DFT results

| Formula | Case | Method | Remark | Result |
|---|---|---|---|---|
| amorphous In-Ga-Zn oxide (In:Ga:Zn = 3:2:1) | O atom (bonded to 3 In; 2.54 Å from the defect) at interstitial H (charge -1; as H on metal; nearest metals In at 1.9 Å, In at 2.2 Å, In at 2.7 Å, In at 2.8 Å and Ga at 2.9 Å) | r2SCAN | such values missed their lab check; a learned potential made the glass; usually not the lowest form at this charge | nuclear quadrupole coupling constant C_Q of ¹⁷O 4.38 MHz; EFG asymmetry parameter η 0.66 |
| amorphous multicomponent oxide with In, Ga and Zn cations in a mole ratio of 3:1:1 | O atom (bonded to 1 In and 2 Zn at 1.88 to 2.09 Å), defect-free, quenched sample 6 | r2SCAN with semicore states | such values missed their lab check; a learned potential made the glass | nuclear quadrupole coupling constant C_Q of ¹⁷O 4.58 MHz |
| amorphous multicomponent oxide with In, Ga and Zn cations in a mole ratio of 2:3:1 | O atom (bonded to 1 In and 2 Ga; 2.95 Å from the defect) at an O vacancy with one H 3.9 Å away (charge -1; as H on metal; the missing O was bonded to 1 In, 2 Ga and 1 Zn; the metals nearest to the vacant site are Zn at 1.5 Å, Ga at 1.8 Å, Ga at 2.1 Å, Zn at 2.6 Å and In at 3.6 Å) | r2SCAN | such values missed their lab check; a learned potential made the glass; metals trap two of the electrons, and in HSE06 such forms are almost never as stable as charge +1 | nuclear quadrupole coupling constant C_Q of ¹⁷O 3.10 MHz; EFG asymmetry parameter η 0.61 |
| amorphous In-Ga-O with In:Ga = 1:1 | O atom (bonded to 2 In and 2 Ga; 2.89 Å from the defect) at an O vacancy with one H 2.1 Å away (charge -1; as H on metal; the missing O was bonded to 3 Ga; the metals nearest to the vacant site are Ga at 1.7 Å, In at 1.7 Å, Ga at 2.7 Å, Ga at 3.3 Å and Ga at 3.4 Å) | LAK on r2SCAN geometries | such values missed their lab check; a learned potential made the glass; metals trap two of the electrons, and in HSE06 such forms are almost never as stable as charge +1; includes a lasting rearrangement of the glass | nuclear quadrupole coupling constant C_Q of ¹⁷O 2.99 MHz |
| amorphous Ga-Zn-O with Ga:Zn = 1:1 | O atom (bonded to 2 Ga and 1 Zn at 1.83 to 1.94 Å), defect-free, quenched sample 8 | LAK on r2SCAN geometries | such values missed their lab check; a learned potential made the glass | nuclear quadrupole coupling constant C_Q of ¹⁷O 4.94 MHz |
| amorphous In-Zn-O with In:Zn = 5:1 | O atom (bonded to 4 In; 2.80 Å from the defect) at an O vacancy holding one H (charge +1; as H on metal; the missing O was bonded to 2 In and 1 Zn; nearest metals Zn at 1.9 Å, In at 2.2 Å, In at 2.5 Å, Zn at 3.2 Å and In at 3.2 Å) | r2SCAN | such values missed their lab check; a learned potential made the glass | nuclear quadrupole coupling constant C_Q of ¹⁷O 2.42 MHz; EFG asymmetry parameter η 0.57 |
| amorphous In-Ga oxide (In:Ga = 2:1) | O atom (bonded to 4 In; to 3 In without the defect; 2.60 Å from the defect) at an O vacancy holding one H (charge -1; as H on metal; the missing O was bonded to 2 In and 1 Ga; nearest metals Ga at 1.6 Å, In at 1.9 Å, In at 2.4 Å, In at 3.1 Å and Ga at 3.1 Å) | LAK on r2SCAN geometries | such values missed their lab check; a learned potential made the glass; metals trap two of the electrons, and in HSE06 such forms are almost never as stable as charge +1 | nuclear quadrupole coupling constant C_Q of ¹⁷O 4.72 MHz |
| amorphous In-Ga-O with In:Ga = 3:1 | O atom (bonded to 2 In and 1 Ga; 3.52 Å from the defect) at an O vacancy holding two H (charge +2; as one H on metal and a hydroxyl; the missing O was bonded to 2 In and 2 Ga; nearest metals Ga at 1.8 Å, In at 2.4 Å, Ga at 2.4 Å, In at 2.4 Å and Ga at 3.4 Å) | r2SCAN | such values missed their lab check; a learned potential made the glass | nuclear quadrupole coupling constant C_Q of ¹⁷O 5.40 MHz; EFG asymmetry parameter η 0.27 |
| amorphous In-Zn oxide (In:Zn = 2:1) | O atom (bonded to 2 In and 1 Zn; 2.10 Å from the defect) at interstitial H (charge -1; as a hydroxyl; nearest metals Zn at 2.4 Å, Zn at 2.5 Å, Zn at 2.5 Å, Zn at 2.6 Å and In at 3.0 Å) | r2SCAN | such values missed their lab check; a learned potential made the glass; it may ionize in a larger cell; metals trap two of the electrons, and in HSE06 such forms are almost never as stable as charge +1 | nuclear quadrupole coupling constant C_Q of ¹⁷O 4.24 MHz; EFG asymmetry parameter η 0.59 |
| amorphous multicomponent oxide with In, Ga and Zn cations in a mole ratio of 4:1:1 | O atom (bonded to 2 In, 1 Ga and 1 Zn; 2.92 Å from the defect) at interstitial H (charge -1; as a hydroxyl; nearest metals Zn at 2.4 Å, In at 2.5 Å, Zn at 2.7 Å, In at 2.8 Å and In at 3.0 Å) | r2SCAN | such values missed their lab check; a learned potential made the glass; it may ionize in a larger cell; metals trap two of the electrons, and in HSE06 such forms are almost never as stable as charge +1 | nuclear quadrupole coupling constant C_Q of ¹⁷O -2.46 MHz; EFG asymmetry parameter η 0.19 |
| amorphous In-Ga-O with In:Ga = 1:5 | O atom (bonded to 3 Ga at 1.87 to 2.03 Å), defect-free, quenched sample 5 | LAK on r2SCAN geometries | such values missed their lab check; a learned potential made the glass | nuclear quadrupole coupling constant C_Q of ¹⁷O 5.07 MHz |
| amorphous multicomponent oxide with In, Ga and Zn cations in a mole ratio of 10:1:1 | O atom (bonded to 2 In and 1 Zn; 1.54 Å from the defect) at interstitial H (charge -1; as a hydroxyl; nearest metals In at 2.6 Å, In at 2.6 Å, In at 2.7 Å, In at 2.8 Å and In at 3.1 Å) | r2SCAN | such values missed their lab check; a learned potential made the glass; it may ionize in a larger cell; metals trap two of the electrons, and in HSE06 such forms are almost never as stable as charge +1; the sign means little, as η is near 1 | nuclear quadrupole coupling constant C_Q of ¹⁷O 4.98 MHz; EFG asymmetry parameter η 0.95 |
| amorphous In-Zn-O with In:Zn = 1:5 | O atom (bonded to 1 In and 3 Zn; 2.87 Å from the defect) at two interstitial H from a split H2 (charge 0; as one H on metal and a hydroxyl; the metals nearest to either H are Zn at 1.7 Å, Zn at 1.7 Å, Zn at 2.3 Å, Zn at 2.4 Å and Zn at 2.6 Å) | r2SCAN | such values missed their lab check; a learned potential made the glass | nuclear quadrupole coupling constant C_Q of ¹⁷O 2.19 MHz; EFG asymmetry parameter η 0.85 |
| InGaZnO4 in a low-density amorphous state at 4.75 g/cm³ | O atom (neighbours Ga at 1.80 Å (which has 4 O), Ga at 1.86 Å (4 O), Ga at 2.27 Å (4 O); 2.59 Å from the defect) at an O vacancy (charge 0; the missing O was bonded to 2 In and 1 Ga; nearest metals Ga at 1.4 Å, In at 2.0 Å, In at 2.0 Å, Ga at 3.1 Å and Zn at 3.1 Å) | r2SCAN | such values missed their lab check; a learned potential made the glass | nuclear quadrupole coupling constant C_Q of ¹⁷O 5.64 MHz; EFG asymmetry parameter η 0.43 |
| amorphous Ga-Zn oxide (Ga:Zn = 1:2) | O atom (bonded to 1 Ga and 2 Zn at 1.77 to 1.96 Å), defect-free, quenched sample 5 | LAK on r2SCAN geometries | such values missed their lab check; a learned potential made the glass; the sign means little, as η is near 1 | nuclear quadrupole coupling constant C_Q of ¹⁷O -4.67 MHz |
| amorphous Ga-Zn-O with Ga:Zn = 2:1 | O atom (bonded to 2 Ga and 1 Zn; 3.47 Å from the defect) at interstitial H (charge -1; as a hydroxyl; nearest metals Ga at 2.5 Å, Zn at 2.5 Å, Ga at 2.5 Å, Ga at 2.7 Å and Ga at 2.8 Å) | r2SCAN | such values missed their lab check; a learned potential made the glass; metals trap two of the electrons | nuclear quadrupole coupling constant C_Q of ¹⁷O 4.50 MHz; EFG asymmetry parameter η 0.41 |
| amorphous multicomponent oxide with In, Ga and Zn cations in a mole ratio of 2:1:3 | O atom (bonded to 2 In and 2 Zn; 3.93 Å from the defect) at interstitial H (charge +1; as a hydroxyl; nearest metals Zn at 2.4 Å, In at 2.7 Å, In at 2.7 Å, Zn at 2.9 Å and Zn at 3.0 Å) | r2SCAN | such values missed their lab check; a learned potential made the glass | nuclear quadrupole coupling constant C_Q of ¹⁷O -1.85 MHz; EFG asymmetry parameter η 0.23 |
| amorphous In-Zn-O with In:Zn = 1:3 | O atom (bonded to 2 In and 2 Zn; 3.24 Å from the defect) at an O vacancy with one H 2.5 Å away (charge -1; as H on metal; the missing O was bonded to 1 In and 3 Zn; the metals nearest to the vacant site are Zn at 1.5 Å, Zn at 1.7 Å, In at 2.1 Å, Zn at 2.1 Å and Zn at 3.1 Å) | HSE06 on r2SCAN geometries | such values missed their lab check; a learned potential made the glass; it may ionize in a larger cell; metals trap two of the electrons, and in HSE06 such forms are almost never as stable as charge +1 | nuclear quadrupole coupling constant C_Q of ¹⁷O -2.95 MHz |
| amorphous multicomponent oxide with In, Ga and Zn cations in a mole ratio of 2:1:2 | O atom (bonded to 2 In, 1 Ga and 1 Zn; to 1 In, 1 Ga and 1 Zn without the defect; 2.54 Å from the defect) at interstitial H (charge -1; as H on metal; nearest metals Zn at 1.7 Å, Zn at 1.8 Å, In at 3.0 Å, Ga at 3.0 Å and In at 3.2 Å) | LAK on r2SCAN geometries | such values missed their lab check; a learned potential made the glass; usually not the lowest form at this charge | nuclear quadrupole coupling constant C_Q of ¹⁷O -3.30 MHz |
| amorphous-phase In2O3 | O atom (bonded to 4 In at 2.10 to 2.48 Å), defect-free, quenched sample 5 | LAK on r2SCAN geometries | such values missed their lab check; a learned potential made the glass | nuclear quadrupole coupling constant C_Q of ¹⁷O -2.76 MHz |
| amorphous Ga-Zn-O with Ga:Zn = 1:5 | O atom (bonded to 4 Zn; 3.37 Å from the defect) at an O vacancy holding two H (charge +2; as one H on metal and a hydroxyl; the missing O was bonded to 1 Ga and 3 Zn; nearest metals Ga at 1.7 Å, Zn at 2.1 Å, Zn at 2.1 Å, Zn at 2.3 Å and Zn at 3.4 Å) | HSE06 on r2SCAN geometries | such values missed their lab check; a learned potential made the glass; the sign means little, as η is near 1 | nuclear quadrupole coupling constant C_Q of ¹⁷O 2.53 MHz |
| amorphous multicomponent oxide with In, Ga and Zn cations in a mole ratio of 1:3:6 | O atom (bonded to 2 Ga and 1 Zn at 1.83 to 2.07 Å), defect-free, quenched sample 6 | r2SCAN with semicore states | such values missed their lab check; a learned potential made the glass | nuclear quadrupole coupling constant C_Q of ¹⁷O 5.83 MHz |
| amorphous In-Ga-Zn oxide (In:Ga:Zn = 3:1:2) | O atom (bonded to 4 In and 1 Zn; to 3 In and 1 Zn without the defect; 2.88 Å from the defect) at an O vacancy (charge +2; the missing O was bonded to 2 In and 1 Zn; nearest metals Zn at 2.2 Å, In at 2.3 Å, In at 2.4 Å, Zn at 2.7 Å and In at 3.0 Å) | LAK on r2SCAN geometries | such values missed their lab check; a learned potential made the glass; includes a lasting rearrangement of the glass | nuclear quadrupole coupling constant C_Q of ¹⁷O 2.06 MHz |
| amorphous In-Ga-O with In:Ga = 1:2 | O atom (bonded to 3 In and 1 Ga; 3.70 Å from the defect) at interstitial H (charge -1; as H on metal; nearest metals Ga at 1.7 Å, In at 1.9 Å, Ga at 3.1 Å, Ga at 3.2 Å and In at 3.2 Å) | HSE06 on r2SCAN geometries | such values missed their lab check; a learned potential made the glass; usually not the lowest form at this charge; includes a lasting rearrangement of the glass | nuclear quadrupole coupling constant C_Q of ¹⁷O 2.03 MHz |